Calculated properties

formula; space group; system; method; atomic volume [Å3/atom]
scandium gallium nitride (ScGaN₂); Amm2, orthorhombic; -; r²SCAN; 10
Ga₃AlBSb₅; Imm2, orthorhombic; -; rev-vdW-DF2; 28
Y₂In₂SeS₅; P1, triclinic; -; SevenNet-0 (machine-learned potential); 25
ZrRuCoP2; I-4m2; -; r2SCAN+rVV10; 14
barium strontium oxide (BaSrO₄); Amm2, orthorhombic; -; r²SCAN; 19
CdGa2O4; P-42m; +2.4% biaxial strain in the (001) plane; GFN1-xTB (tight binding); 15
Cs₄TeSe; P4/mmm, tetragonal; -; vdW-DF-cx; 52
strontium cadmium oxide (SrCdO₂); P4/mmm, tetragonal; -; r²SCAN; 15
Pb₄Sn₂S₃Se₃; C2/m, monoclinic; -; PBEsol; 26
B2NP; I-42d; at 3 GPa; PBEsol; 8
titanium aluminum carbide (TiAlC₂); P4/mmm, tetragonal; -; HSE06; 10
titanium silver boride (TiAgB); Cmcm, orthorhombic; +1.2% isotropic strain within the (100) plane; MACE-MPA-0 (machine-learned potential); 13